Simulation summary

formula; case; functional; h_B above the clean-surface top atomic plane [Å]; shortest B–W distance [Å]; Bader charge of the boron atom [e]
TS for inward diffusion of B at W(110); 1.8 boron atoms nm⁻², on the path linking the energetically preferred surface and subsurface (to 2.15 Å depth) positions; rev-vdW-DF2; 0.29; 2.00; -0.67